DFT results

crystal	space group	system	functional	remark	result
VSi$_2$	P6$_2$22, No. 180	C interstitial defect neighboring a vacant vanadium site ($\mathrm{C_{i}}$–$\mathrm{Va_{V}}$), in a hole beside the vacant site	r²SCAN + defect scattering theory	not checked against measurements; only the initial slope, as a whole at.% may add far less	residual resistivity in the dilute limit (averaged over directions) 89.2 μΩ cm per at.%; residual resistivity in the dilute limit (along a) 110 μΩ cm per at.%; residual resistivity in the dilute limit (along c) 47.3 μΩ cm per at.%
Al$_3$Hf	I4/mmm, No. 139	C interstitial defect neighboring a vacant Al site ($\mathrm{C_{i}}$–$\mathrm{Va_{Al}}$), vacancy on the 4d Al site, in a hole beside the vacant site, D022 structure	RPBE + defect scattering theory	not checked against measurements	residual resistivity in the dilute limit (averaged over directions) 26.1 μΩ cm per at.%
Zr$_4$Al$_3$	P6/mmm, No. 191	N interstitial defect neighboring a vacant Al site ($\mathrm{N_{i}}$–$\mathrm{Va_{Al}}$)	LAK + defect scattering theory	not checked against measurements	residual resistivity in the dilute limit (averaged over directions) 49.2 μΩ cm per at.%
Al$_3$V	I4/mmm, No. 139	C interstitial defect neighboring a vacant vanadium site ($\mathrm{C_{i}}$–$\mathrm{Va_{V}}$), D022 structure	r²SCAN + defect scattering theory	not checked against measurements; only the initial slope, as a whole at.% may add far less; may not be converged with the cell's size; probably only metastable against splitting into two defects	residual resistivity in the dilute limit (averaged over directions) 767 μΩ cm per at.%; residual resistivity in the dilute limit (along a) 926 μΩ cm per at.%; residual resistivity in the dilute limit (along c) 450 μΩ cm per at.%
Al3Nb	I4/mmm	interstitial N next to a vacancy of Al, vacancy on the 4d Al site, D022 structure	RPBE + defect scattering theory	not checked against measurements; only the initial slope, as a whole at.% may add far less	residual resistivity in the dilute limit (averaged over directions) 229 μΩ cm per at.%
CaSi	Cmcm, No. 63	C interstitial defect neighboring a vacant Ca site ($\mathrm{C_{i}}$–$\mathrm{Va_{Ca}}$)	LAK + defect scattering theory	not checked against measurements; only metastable, as the same atoms are lower as a pair	residual resistivity in the dilute limit (averaged over directions) 81.0 μΩ cm per at.%
WSi2	I4/mmm	interstitial B next to a vacancy of W, in a hole beside the vacant site	r²SCAN + defect scattering theory	not checked against measurements; only the initial slope, as a whole at.% may add far less	residual resistivity in the dilute limit (averaged over directions) 363 μΩ cm per at.%; residual resistivity in the dilute limit (along a) 393 μΩ cm per at.%; residual resistivity in the dilute limit (along c) 303 μΩ cm per at.%
AuAl	P2$_1$/m, No. 11	O at a vacancy of Au near Au on Al's site, replacing one 2e Al atom whose nearest neighbor is Au at 2.61 Å, cell with β = 92°	PBEsol + defect scattering theory	not checked against measurements; less reliable, as a host atom has left its site; may depend on the cell's size	residual resistivity in the dilute limit (averaged over directions) 28.5 μΩ cm per at.%
RuSi	Pm-3m	interstitial O next to a vacancy of Si	LAK + defect scattering theory	not checked against measurements	residual resistivity in the dilute limit 36.9 μΩ cm per at.%
TiSi$_2$	Fddd, No. 70	single additional S atom, having taken the site of one Si, which it pushed off, with a the shortest axis and c the longest	RPBE + defect scattering theory	not checked against measurements; less reliable, as a host atom has left its site	residual resistivity in the dilute limit (averaged over directions) 15.3 μΩ cm per at.%
CoSi$_2$	Fm$\bar{3}$m, No. 225	In on Si's site near Si on Co's site	LAK + defect scattering theory	not checked against measurements	residual resistivity in the dilute limit 8.56 μΩ cm per at.%
NiSi	Pnma, No. 62	O interstitial defect ($\mathrm{O_{i}}$), having pushed one Ni off its site	r²SCAN + defect scattering theory	not checked against measurements; less reliable, as a host atom has left its site; another form may be the real one; another form has nearly the same energy	residual resistivity in the dilute limit (averaged over directions) 25.5 μΩ cm per at.%; residual resistivity in the dilute limit (along a) 21.5 μΩ cm per at.%; residual resistivity in the dilute limit (along b) 24.1 μΩ cm per at.%; residual resistivity in the dilute limit (along c) 30.9 μΩ cm per at.%
CuAl$_2$	I4/mcm, No. 140	F interstitial defect neighboring a vacant Al site ($\mathrm{F_{i}}$–$\mathrm{Va_{Al}}$)	r²SCAN + defect scattering theory	not checked against measurements	residual resistivity in the dilute limit (averaged over directions) 11.9 μΩ cm per at.%; residual resistivity in the dilute limit (along a) 13.1 μΩ cm per at.%; residual resistivity in the dilute limit (along c) 9.70 μΩ cm per at.%
RuAl	Pm$\bar{3}$m, No. 221	rearranged defect originating from N_Al	LAK + defect scattering theory	not checked against measurements; a host atom left its site as it relaxed	residual resistivity in the dilute limit 16.0 μΩ cm per at.%
Al$_3$Ti	I4/mmm, No. 139	O interstitial defect neighboring a vacant Ti site ($\mathrm{O_{i}}$–$\mathrm{Va_{Ti}}$), D022 structure	RPBE + defect scattering theory	not checked against measurements	residual resistivity in the dilute limit (averaged over directions) 40.3 μΩ cm per at.%
Cu$_3$Al	Pmmn, No. 59	O interstitial defect neighboring a vacant Cu site ($\mathrm{O_{i}}$–$\mathrm{Va_{Cu}}$), vacancy on the 4e Cu site, with the a axis shorter than b	RPBE + defect scattering theory	not checked against measurements	residual resistivity in the dilute limit (averaged over directions) 12.2 μΩ cm per at.%
Al$_3$Ni	Pnma, No. 62	single additional Al atom, having taken the site of one Ni, which it pushed off	PBEsol + defect scattering theory	not checked against measurements; less reliable, as a host atom has left its site	residual resistivity in the dilute limit (averaged over directions) 18.5 μΩ cm per at.%
Cu$_2$Al$_3$	P$\bar{3}$m1, No. 164	O interstitial defect ($\mathrm{O_{i}}$), having pushed one Cu off its site	PBEsol + defect scattering theory	not checked against measurements; less reliable, as a host atom has left its site; another form has nearly the same energy	residual resistivity in the dilute limit (averaged over directions) 24.4 μΩ cm per at.%
Al$_2$Sc	Fd$\bar{3}$m, No. 227	N interstitial defect neighboring a vacant Sc site ($\mathrm{N_{i}}$–$\mathrm{Va_{Sc}}$)	r²SCAN + defect scattering theory	not checked against measurements; only metastable, as the same atoms are lower as a pair	residual resistivity in the dilute limit 44.8 μΩ cm per at.%
NiAl	Pm-3m	F at a vacancy of Ni near Ni on Al's site	PBEsol + defect scattering theory	not checked against measurements; another form has nearly the same energy	residual resistivity in the dilute limit 13.9 μΩ cm per at.%
Zr3Al	Pm-3m	interstitial O next to a vacancy of Zr	LAK + defect scattering theory	not checked against measurements	residual resistivity in the dilute limit 47.2 μΩ cm per at.%
RhSi	Pnma, No. 62	rearranged defect originating from C_Rh	RPBE + defect scattering theory	not checked against measurements; only the initial slope, as a whole at.% may add far less; a host atom left its site as it relaxed	residual resistivity in the dilute limit (averaged over directions) 293 μΩ cm per at.%
Al$_8$Mo$_3$	C2/m, No. 12	O interstitial defect neighboring a vacant Al site ($\mathrm{O_{i}}$–$\mathrm{Va_{Al}}$), vacancy on the 4i Al site whose nearest neighbor is Al at 2.68 Å, cell with β = 101°	PBEsol + defect scattering theory	not checked against measurements; only the initial slope, as a whole at.% may add far less; may not be converged with the cell's size; may not be converged with the k-points	residual resistivity in the dilute limit (averaged over directions) 4380 μΩ cm per at.%
MoSi2	I4/mmm	interstitial B next to a vacancy of Mo, in a hole beside the vacant site	LAK + defect scattering theory	not checked against measurements; only the initial slope, as a whole at.% may add far less	residual resistivity in the dilute limit (averaged over directions) 596 μΩ cm per at.%
Ni$_2$Al$_3$	P$\bar{3}$m1, No. 164	N interstitial defect neighboring a vacant Al site ($\mathrm{N_{i}}$–$\mathrm{Va_{Al}}$), vacancy on the 2d Al site	RPBE + defect scattering theory	not checked against measurements; only metastable, as the same atoms are lower as a pair	residual resistivity in the dilute limit (averaged over directions) 36.5 μΩ cm per at.%
Al$_3$Li	Pm$\bar{3}$m, No. 221	Cl at a vacancy of Al near Al on Li's site	LAK + defect scattering theory	not checked against measurements	residual resistivity in the dilute limit 14.4 μΩ cm per at.%